| Formula | Symmetry | Case | Method | VBM depth below vacuum [eV] |
|---|---|---|---|---|
| (100) alpha-VSr2O4 surface | - | film 3.8 angstroms in thickness | HSE06 | 3.0 |
| (010) ZnHg2SeTe2 surface | #8 | film 4.4 angstroms in thickness | HSE03 | 5.6 |